DFT results

At the PBEsol level, Cu substituting for Al at the Σ3 (112)[1-10] symmetric tilt grain boundary in CsCl-type NiAl (1.24 solute atoms per nm²) (remark: not checked against measurements) shows a segregation energy from the same sort of site in bulk NiAl (negative if bound) (most stable site) of -0.33 eV.